Relaxed structures from a DFT study of C on Al's site next to Zr on Al's site in Al2O3 (R-3c)

They can include metastable forms, forms that only their symmetry keeps from distorting, and reference structures, such as a clean host or a free molecule. Many lattices were held, and may come from another functional. Learned potentials proposed many of the starting structures, and made any amorphous part.

A supercell with the defect (74 Al, 1 C, 114 O and 1 Zr atoms, charge -1, net moment 1 μB), relaxed in HSE06:
190
Lattice="4.7596 10.9917 -4.3321 7.1393 -9.6178 -4.3321 -11.8989 -1.374 -4.3321" pbc="T T T"
Al 0.001 -0.026 -11.148
Al 0.015 -2.778 -10.627
Al -2.355 1.359 -10.588
Al 2.396 1.379 -10.612
O -0.665 -1.29 -9.889
O -0.635 1.306 -9.879
O -3.113 -5.389 -9.75
O -0.903 -4.175 -9.817
O -3.105 -2.873 -9.787
O 1.666 -2.876 -9.758
O -3.319 -0.001 -9.815
O 1.532 -0.029 -9.788
O 1.666 2.859 -9.757
O -0.92 4.131 -9.753
O 4.045 -1.276 -9.747
O 6.201 0.005 -9.723
O 4.025 1.26 -9.742
O -3.102 2.838 -9.731
O -3.119 5.364 -9.738
Al -4.756 -5.481 -8.89
Al 0 -5.505 -8.919
Al -2.343 -1.425 -8.872
Al 2.42 -1.411 -8.912
Al 7.139 -1.379 -8.909
Al -4.78 2.746 -8.901
Al 0.009 2.75 -8.93
Al 4.743 2.75 -8.894
Al -2.386 6.851 -8.905
Al 0.147 -0.007 -8.58
Al -2.375 -4.138 -8.45
Al -4.813 -0.022 -8.503
Al -4.757 -8.233 -8.408
Al 2.398 -4.14 -8.435
Al 4.764 0.002 -8.415
Al 9.519 -0.009 -8.432
Al -2.366 4.093 -8.408
Al 2.38 4.138 -8.427
Al -4.739 8.238 -8.44
O -1.477 -0.086 -8.04
O -1.543 -2.717 -7.762
O -3.844 -1.276 -7.69
O -3.813 -9.63 -7.618
O -1.656 -8.35 -7.581
O -6.415 -8.344 -7.588
O 0.714 -6.755 -7.566
O -4.033 -6.748 -7.579
O -6.218 -5.49 -7.581
O -1.456 -5.505 -7.584
O 0.755 -4.273 -7.602
O -4.02 -4.213 -7.587
O 5.489 -4.231 -7.575
O -6.377 -2.617 -7.581
O 3.111 -2.646 -7.58
O 7.864 -2.641 -7.589
O 0.933 -1.388 -7.59
O 5.677 -1.381 -7.583
O 10.449 -1.394 -7.622
O -6.44 -0.107 -7.603
O 3.112 -0.12 -7.576
O 7.863 -0.119 -7.602
O -4.173 1.477 -7.605
O 0.764 1.472 -7.614
O 5.481 1.491 -7.583
O 10.248 1.489 -7.62
O -1.406 2.744 -7.595
O -6.247 2.767 -7.57
O 3.302 2.755 -7.581
O 8.061 2.76 -7.592
O -4.027 3.991 -7.574
O 0.746 4.012 -7.579
O 5.478 4.021 -7.569
O -6.394 5.602 -7.603
O -1.659 5.586 -7.56
O 3.118 5.623 -7.594
O -3.836 6.858 -7.588
O -6.383 8.119 -7.642
O -1.658 8.121 -7.57
O -4.015 9.725 -7.595
O 3.299 -5.479 -7.548
O 0.92 6.847 -7.535
Al -0.014 -2.818 -6.872
Al 9.521 -2.745 -6.754
Al 7.152 1.379 -6.766
Al -7.128 -6.869 -6.726
Al -2.395 -6.864 -6.735
Al 2.347 -6.83 -6.688
Al 4.762 -2.746 -6.728
Al -4.58 -2.616 -6.727
Zr -2.397 0.94 -6.711
Al -7.135 1.371 -6.733
Al 2.382 1.376 -6.741
Al -4.749 5.482 -6.747
Al 0 5.486 -6.731
Al 4.75 5.492 -6.73
Al -2.381 9.603 -6.73
Al -0.02 -5.496 -6.259
Al -7.118 -1.395 -6.271
Al 2.367 -1.373 -6.258
Al 7.143 -1.371 -6.264
Al -9.519 2.755 -6.26
Al 0 2.756 -6.278
Al 4.755 2.75 -6.263
Al -2.368 6.86 -6.264
Al 2.367 6.866 -6.27
Al 7.147 6.857 -6.255
Al 2.367 -9.599 -6.201
Al 4.757 -5.484 -6.238
Al -4.77 -5.443 -6.245
Al -4.76 2.747 -6.228
C -1.778 -1.074 -5.958
O 6.374 0.114 -5.465
O 4.03 -9.727 -5.397
O 1.624 -8.114 -5.365
O 6.412 -8.116 -5.4
O -0.925 -6.86 -5.408
O 3.829 -6.839 -5.381
O -3.108 -5.618 -5.416
O 1.632 -5.586 -5.401
O 6.414 -5.594 -5.404
O -5.545 -4.042 -5.387
O -0.735 -3.96 -5.443
O 4.031 -3.999 -5.408
O -8.068 -2.757 -5.422
O 1.419 -2.733 -5.42
O 6.216 -2.742 -5.416
O -10.245 -1.49 -5.424
O -5.505 -1.472 -5.406
O 4.02 -1.489 -5.414
O -7.874 0.103 -5.425
O 1.658 0.119 -5.4
O -10.438 1.386 -5.41
O -5.715 1.382 -5.386
O 3.835 1.375 -5.419
O -7.882 2.633 -5.41
O 1.656 2.637 -5.418
O 6.392 2.646 -5.439
O -5.486 4.231 -5.416
O -0.724 4.23 -5.406
O 4.022 4.233 -5.418
O -3.297 5.497 -5.41
O 1.459 5.489 -5.408
O 6.212 5.492 -5.414
O -0.731 6.752 -5.406
O 4.03 6.755 -5.431
O 6.413 8.345 -5.442
O 1.654 8.352 -5.416
O 3.836 9.61 -5.418
O -3.409 -2.852 -5.347
O -0.704 -1.369 -5.329
O -0.844 1.4 -5.338
O -3.143 2.678 -5.34
O -3.256 0.223 -5.063
Al 4.749 -8.229 -4.561
Al -2.41 -4.095 -4.603
Al 2.391 -4.108 -4.573
Al -9.515 -0.002 -4.587
Al 4.757 -0.012 -4.573
Al -2.374 4.128 -4.563
Al 2.375 4.124 -4.574
Al 4.766 8.238 -4.592
Al -4.864 -0.031 -4.479
Al 0.078 0.12 -4.444
Al 2.37 -6.863 -4.066
Al -4.759 -2.785 -4.102
Al 0.022 -2.794 -4.061
Al 4.785 -2.727 -4.069
Al -7.16 1.389 -4.087
Al 2.423 1.392 -4.089
Al 0 5.496 -4.09
Al 4.748 5.494 -4.09
Al -2.483 1.42 -3.943
O 3.11 -2.856 -3.258
O -1.644 -2.838 -3.264
O 0.724 -1.26 -3.252
O 3.3 -0.009 -3.255
O 3.095 5.38 -3.264
O 3.108 -5.379 -3.237
O 0.93 -4.135 -3.246
O -4.092 -1.28 -3.172
O -6.259 0.012 -3.22
O -1.442 0.04 -3.192
O 0.778 1.288 -3.199
O -1.652 2.874 -3.205
O 3.113 2.869 -3.248
O 0.919 4.121 -3.245
O -4.093 1.306 -3.093
Al -2.407 -1.367 -2.415
Al 2.381 -1.376 -2.409
Al 0.006 2.768 -2.377
Al -0.013 0 -1.871
